Calculated properties

Task: estimate the LAK on r²SCAN geometries result for an O atom (bonded to 1 Ga and 2 Zn at 1.86 to 1.92 Å) in a-Ga-Zn-O (cation ratio Ga:Zn = 1:1) (defect-free, melt-quenched sample 5) (remark: such values missed their lab check; a learned potential made the glass).
Answer: ¹⁷O quadrupole coupling constant (C_Q) 4.39 MHz

Task: estimate the LAK ΔSCF on r²SCAN geometries result for a Zn atom (with a share of the trapped electrons; neighbours O at 1.89, 1.97 and 2.18 Å; nearest metal Zn at 2.40 Å; 2.2 Å from the defect) at an O vacancy holding one H (charge -1; as H on metal; the missing O was bonded to 1 Ga and 3 Zn; nearest metals Zn at 1.6 Å, Zn at 2.2 Å, Zn at 2.2 Å, Ga at 2.3 Å and Zn at 3.3 Å) in a-Ga-Zn-O (cation ratio Ga:Zn = 1:5) (remark: not checked against measurements; a learned potential made the glass; it may ionize in a larger cell; metals trap two of the electrons, and in HSE06 such forms are almost never as stable as charge +1; without the cell's charged background, about 0.2 eV higher per unit of positive charge).
Answer: Zn 2p XPS binding energy shift vs. the mean over Zn atoms in the defect-free film -0.33 eV

Q: What does ωB97M-V/SMD//B3LYP-D4 with 12 explicit outer waters and a learned potential's vibrations give for the aqueous conversion of [Hg(C2H3N3)2(H2O)3]²⁺ (square pyramidal, singlet, ligand bound by 2 ring N, protonated at ring N ×2) to [Hg(C2H3N3)2(H2O)4]²⁺ (octahedral, singlet, ligand bound by 2 ring N, protonated at ring N ×2) (balanced by liquid water; ligand, in any protonation state: 1,2,4-triazole) (remark: not checked against measurements; unsure by about 10 kJ/mol)?
A: The standard-state Gibbs free energy change (25 °C) is 1.0 kJ/mol.

Task: estimate the G0W0@r²SCAN + r²SCAN relaxation energies result for Ir on Al's site in Al8SbAs7 (F-43m) (an ordered alloy, on the 16e site with 3 As + 1 Sb neighbours at a mean 2.49 Å) (remark: spin-orbit coupling matters here, and is left out; less sure for a partly filled d or f shell; a charge may not be stable; not converged with the cell's size; not checked against measurements).
Answer: charge-state transition level (2+/+) referenced to the VBM 0.31 eV

Q: What does LAK on r²SCAN geometries give for a Ga atom (neighbours O at 1.92, 1.96, 1.98 and 2.01 Å; nearest metal Ga at 2.91 Å; 2.07 Å from the defect) with the most spin in its sphere at an O vacancy holding one H (charge 0; as H on metal; the missing O was bonded to 2 Ga; nearest metals Ga at 1.7 Å, Ga at 2.1 Å, Ga at 2.7 Å, Zn at 2.8 Å and Zn at 3.1 Å) in amorphous multicomponent oxide with In, Ga and Zn cations in a mole ratio of 1:4:1 (remark: a learned potential made the glass; it may ionize in a larger cell; this form is never the stable one in HSE06)?
A: The N_s↑ − N_s↓ in the atom's PAW sphere is 0.079 electrons, the n_p↑ − n_p↓ within the atomic PAW sphere is 0.076 electrons and the l = 2 spin population in the atom's PAW augmentation sphere is 0.012 electrons.

Task: estimate the PBEsol on rescaled r²SCAN geometries result for a freestanding NW (wire axis ∥ [110], D = 1.83 nm) of ruthenium monoaluminide (RuAl) (Pm-3m) (84 atoms per unit cell, composition Al42Ru42, T = 300 K, transport along the wire axis) (remark: not checked against measurements; functionals differ widely on its moments; the k-mesh may miscount a channel).
Answer: ballistic conductance at -0.2 eV relative to the Fermi level 18.5 G₀, ballistic conductance at -0.1 eV relative to the Fermi level 17.9 G₀, ballistic conductance at +0.1 eV relative to the Fermi level 14.5 G₀ and ballistic conductance at +0.2 eV relative to the Fermi level 14.0 G₀

Q: What does r²SCAN on r²SCAN+rVV10 geometries give for a C atom (in C2H6Ga; bonded to 3 H and Ga; one of 2 alike) of reacted GaMe3 (split into C2H6Ga (on F and O) and CH3 (on Zn)) on fluorinated ZnO(10-10) surface of wurtzite, 11.9 F per nm² (surface concentration Γ = 0.75 nm⁻²) (remark: the surface is metastable, as it has a lower form; other products may be lower)?
A: The net Bader charge of the carbon atom in the ground state is -0.38 e, the final-state Bader charge of C, including the core-hole charge is -1.21 e and the adsorbate Bader electron gain in the core-hole state (overstates charge transfer) is 0.14.

Q: What does DFT-HSE06 give for the Ga_{Al}–V_{N} center in aluminium nitride (AlN) (charge -2, spin 1/2, about Cs symmetry, nucleus: Al with 3 N at 1.99 to 2.01 Å, with the most spin) (remark: the isotropic part lacks core polarization)?
A: The ²⁷Al principal hyperfine constant A_ii (smallest in magnitude) is 45.3 MHz, the principal ²⁷Al hyperfine coupling of second-largest magnitude is 65.6 MHz and the aluminum-27 A-tensor principal value with the largest magnitude is 93.1 MHz.

Q: What does harmonic transition-state theory on r²SCAN+rVV10//rev-vdW-DF2 give for the reaction Ti(N(CH3)2)2Cl2* → Ti(CH3NCH2)(N(CH3)2)Cl2* + H* on Al-terminated γ-TiAl(110) precovered with 7.3 Cl per nm² (supercell area of 1.37 nm²) (remark: the same calculation in rev-vdW-DF2 missed its lab check on clean surfaces' barriers; the surface itself rearranges; the layer rearranges into a lower form than its reference; the layer has a lower arrangement that the search missed; the barrier may be too high, as the path starts above the reactants' lowest state; counts from the reactant's rearranged layer; the top may be too high, as its layer is in a higher form than the reactant's; the search may have missed a lower arrangement of the layer; may include a further rebuilding of the surface; the layer is metastable; the barrier may be too low, as DFT didn't follow the whole path; the slab's lower magnetic state isn't used; may be too fast, as any rise to the separated fragments isn't counted)?
A: The log₁₀ of the forward rate constant k_f (s⁻¹) at 200 °C is 1.7, the log₁₀ of the forward rate constant k_f (s⁻¹) at 300 °C is 3.0 and the log₁₀ of the forward rate constant k_f (s⁻¹) at 400 °C is 3.9.

Q: What does TASK give for Hf substituting for Si near the interface between HfO2 and Si(001) (8.1 Å into the Si from interface 2, the lower (001) face of Si against HfO2, at a site bonded to 4 Si) (remark: one site in one model; shallow levels aren't counted)?
A: The single stable charge state over the full range of E_F in the Si gap is 0.00 e.

Task: estimate the RPBE result for diffusion of the pair of substitutional C and a vacancy on Si sites in bulk C11b WSi2 (remark: not checked against measurements).
Answer: migration energy 1.78 eV

Task: estimate the r²SCAN+rVV10 result for the reaction B-O-H* + InMe3 → B-O-InMe2* + CH4 (next cycle's ligand exchange; following O-H* + BCl3 → O-BCl2* + HCl and then O-BCl2* + H2O → O-BCl(OH)* + HCl and then O-BCl(OH)* + H2O → O-B(OH)2* + HCl; the grafted B is bonded to one O of the surface) on α-cristobalite SiO2(101) with 4.9 single silanols per nm² (1.63 nm² cell) (remark: other bonds change too).
Answer: highest occupied level of the slab relative to the vacuum level after the reaction and removal of any gaseous product -6.78 eV, slab ε_LUMO referenced to the vacuum level (after the step, any evolved gas removed) -1.41 eV and reaction-induced change in the cell's outward surface dipole, with any gaseous byproduct removed, relative to the surface before the step 0.14 e Å

Task: estimate the RPBE//rev-vdW-DF2 result for the reaction Ru(C6H6)(chd)* → Ru(C6H6)* + chd* on Ru(10-15) precovered with 5.9 CO per nm² (1.69 nm² cell, chd: 1,3-cyclohexadiene) (remark: an adsorbate's ring lies on the surface, and has nearly left its metal; the barrier may be too high, as the path starts above the reactants' lowest state; DFT didn't follow the whole path).
Answer: intrinsic activation energy of the surface step, from the adsorbed reactant 2.36 eV

Task: estimate the DFT-r2SCAN result for Mo at the Rh/TaN coincidence phase boundary, (111) plane of Rh against the Ta-terminated (0001) plane of WC-type TaN (Γ = 1/1.00 atoms/nm², 16:13 interface supercell, twisted by 13.9°, TaN lattice strained 1.5% and 1.5%) (remark: not checked against measurements; an idealized interface, with no sites tried inside the TaN).
Answer: segregation energy at the preferred site with respect to the substitutional position in bulk Rh (negative = exothermic) 0.19 eV

Q: What does LAK on r²SCAN geometries give for an O atom (bonded to 3 In and 1 Zn at 2.06 to 2.27 Å) in amorphous In-Zn oxide (In:Zn = 5:1) (defect-free, quenched sample 6) (remark: such values missed their lab check; a learned potential made the glass)?
A: The ¹⁷O quadrupole coupling constant (C_Q) is -0.83 MHz.

Q: What does HSE06 ΔSCF on r²SCAN geometries give for a hydroxyl's O at interstitial H (charge -1; with two electrons trapped on metals) in amorphous In-Ga-Zn oxide (In:Ga:Zn = 2:1:2) (remark: a learned potential made the glass; without the cell's charged background, about 0.2 eV higher per unit of positive charge; most sites may ionize in a larger cell; some sites aren't minima in HSE06; most sites include a lasting rearrangement of the glass; most sites are probably less stable than at charge +1)?
A: The O 1s ⟨ΔE_b⟩ over 30 sites (zero at the mean O binding energy of the film without defects) is 0.93 eV, the ΔBE(O 1s) relative to the O mean in the defect-free film (min of 30 sites) is -0.11 eV, the O 1s BE shift vs. the defect-free film's O mean (highest of 30 sites) is 1.71 eV, the mean O 1s core-level binding-energy shift over the 3 sites bonded to 2 In (relative to the O mean in the defect-free film) is 0.91 eV, the mean core-level binding-energy shift ΔE_B of O 1s (3 sites bonded to 2 In and 1 Ga, zero at the O average of the defect-free film) is 1.38 eV and the mean core-level binding-energy shift ΔE_B of O 1s (7 sites bonded to 2 In and 1 Zn, zero at the O average of the defect-free film) is 0.74 eV.

Task: estimate the RPBE on rescaled r²SCAN geometries result for P trapped at a vacancy of O in IrO2 (P42/mnm) (remark: not checked against measurements).
Answer: common logarithm of the vacancy content per matrix atom that puts half of the P in P–vacancy complexes at 100 °C -37.4, common logarithm of the vacancy content per matrix atom that puts half of the P in P–vacancy complexes at 400 °C -20.8 and common logarithm of the vacancy content per matrix atom that puts half of the P in P–vacancy complexes at 800 °C -13.2

Task: estimate the r²SCAN ΔSCF on r²SCAN+rVV10 geometries result for a C atom (in C3H9Si; bonded to 3 H and Si; one of 3 alike) of reacted SiMe3(OMe) (split into C3H9Si (on O) and CH3O (on Zr)) on bare, unpassivated (-111) surface of the monoclinic polymorph of ZrO2 (surface concentration Γ = 0.75 nm⁻²) (remark: its lab check passed, but had no case like this; other products may be lower).
Answer: C 1s binding energy (referenced to the vacuum level of the adsorbate-free surface, calibrated to one measured line) 289.56 eV

Task: estimate the DFT (LDA) result for an antiparallel CdI2-type bilayer of CaCl2 shearing from AbC AcB into AbC BaC stacking (stacking notation starts at the bottom, capitals mark anions) (remark: not checked against measurements).
Answer: 2D stiffness coefficient C11 of a single layer 26.7 N/m and 2D stiffness coefficient C12 of a single layer 4.8 N/m

Task: estimate the DFT-PBEsol result for the band of the O-H stretch of hydrogen-bonded OH bonded to Ga and In (one mode per cell) at the reacting site before the step O-H* + MoO2Cl2 → O-MoO2Cl* + HCl on amorphous InGaZnO4 with 6.9 OH/nm² (1.2 nm² surface cell) (remark: one small patch, and a learned potential made the glass).
Answer: avg. bond length (stretching bonds) 1.003 Å

Task: estimate the r²SCAN on HSE06 geometries result for Mg on Si's site next to Mg on Si's site in 4H-SiC (P63mc) (4H polytype, charge +1, spin 5/2, on the hexagonal site of Si and the quasi-cubic site of Si, about Cs symmetry, nucleus: C with 2 Si at 1.81 to 1.82 Å and 2 Mg at 2.06 to 2.08 Å, with the most spin) (remark: in a test radical the isotropic part was over 25% off the all-electron value).
Answer: ¹³C isotropic hyperfine parameter a_iso 18.4 MHz and axial component b of the carbon-13 hyperfine tensor (A∥ = a + 2b) 10.1 MHz

Task: estimate the PBE0-D3(BJ)//ωB97X-D3(BJ) result for the gas-phase ion-pair formation e⁻ + Ru(vtms)(CO)4 → Ru(CO)4⁻ + SiMe3(vinyl)⁺ + e⁻ (vtms: vinyltrimethylsilane) (remark: not checked against measurements).
Answer: reaction threshold energy from thermochemistry at 0 K 8.26 eV

Task: estimate the r²SCAN+rVV10 result for W(NtBu)2(NMe2)2 adsorbed on Ge(100)-(2×1), with one H on each dimer atom (adsorbed as the whole molecule, 0.39 per square nanometre) (remark: not checked against measurements).
Answer: adsorption energy, defined as E(adsorbate/surface) − E(surface) − E(free adsorbate) -0.73 eV

Task: estimate the RPBE on rescaled r²SCAN geometries result for cleavage along the (110) plane of iridium (Ir) (Fm-3m) (fracture between adjacent planes of atoms initially 1.36 Å apart) (remark: not checked against measurements; may be of another magnetic state).
Answer: relaxed cleavage energy (sum over both faces, 1×1 cell) 5.31 J m-2, rigid W_sep (both faces together, unrelaxed) 5.70 J m-2 and ideal cleavage strength (rigid separation, estimated at the opening where the r2SCAN stress peaks) 36.0 GPa